First-principles data

Formula	Case	Functional	Remark	Activation energy of non-dissociative desorption at 250 °C (Arrhenius) [eV]	Base-10 logarithm of the rate constant for desorption of the intact molecule in s⁻¹ at 150 °C	Base-10 logarithm of the rate constant for desorption of the intact molecule in s⁻¹ at 250 °C	Base-10 logarithm of the rate constant for desorption of the intact molecule in s⁻¹ at 350 °C
amorphous SiO2 with 4.1 OH per nm²	(benzene)(1,3-cyclohexadiene)ruthenium adsorbed on a full inhibitor layer of bis(dimethylamino)dimethylsilane (bound by SiMe2(NMe2)2 + H* → SiC4H12N* + C2H7N; 2.1 per nm²), less one molecule per cell,, 1.45 nm² cell	transition-state theory on ωB97M-V//r2SCAN+rVV10	not checked against measurements; one patch of a glass that a learned potential made; the reference layer relaxed to a lower form; the slab has a lower form; with estimated vibrations	0.82	8.1	10.0	11.2